NbPd14Ag in P4/mmm, neutral Pd vacancy (site 3 of 5), 32-atom cell, from the pure elements by PBEsol -> formation energy 1.69 eV
HfN4TaTi2 in No. 25, neutral Ti antisite on the Ta site, 32-atom host supercell, chemical potentials taken from the elemental phases by mBEEF (remark: doubtful: it includes the strain energy of another functional's geometry) -> formation energy -1.23 eV
Ca4Ir in Pm-3m, neutral Ca vacancy (12-fold site), 40-atom cell, Ca-rich by PET-OMAD-S (machine-learned potential) -> formation energy 0.54 eV
BCrZr in No. 129, neutral vacancy on the Zr sublattice, 24-atom host supercell, chemical potentials taken from the elemental phases by optB88-vdW (remark: doubtful: it includes the strain energy of another functional's geometry) -> formation energy 4.58 eV
Fe2Nb2Y in No. 139, neutral Nb antisite on the Fe site, 25-atom host supercell, chemical potentials taken from the elemental phases by HSE06 (remark: doubtful: it includes the strain energy of another functional's geometry) -> formation energy 0.29 eV
CuZn2Al in I4/mmm, neutral Zn vacancy, 36-atom cell, from the pure elements by HSE06 (remark: doubtful: it includes the strain energy of another functional's geometry) -> formation energy 0.28 eV
As2AuCuK4 in No. 12, neutral native Cu interstitial, 32-atom host supercell, chemical potentials taken from the elemental phases by PBEsol -> formation energy 2.02 eV
ordered Mg0.125Zn0.875S0.125Se0.875 in No. 8, neutral vacancy on the Se sublattice (site 5 of 5), 32-atom host supercell, chemical potentials taken from the elemental phases by PBEsol -> formation energy 3.50 eV
Pd5SiTi in No. 123, neutral Ti antisite on the Si site, 28-atom host supercell, chemical potentials taken from the elemental phases by HSE06 (remark: doubtful: it includes the strain energy of another functional's geometry) -> formation energy 1.46 eV
La2Pd2PAsO2 in P4mm, neutral La vacancy (site 1 of 2), 32-atom cell, from the pure elements by PBEsol -> formation energy 6.93 eV
Ba2HfSe4 in No. 11, neutral vacancy on the Hf sublattice, 28-atom host supercell, chemical potentials taken from the elemental phases by r2SCAN+SOC (remark: doubtful: it includes the strain energy of another functional's geometry) -> formation energy 6.01 eV
Cd5S3Se3Zn in No. 156, neutral vacancy on the Cd sublattice (site 1 of 5), 36-atom host supercell, chemical potentials taken from the elemental phases by PBEsol (remark: doubtful) -> formation energy 3.55 eV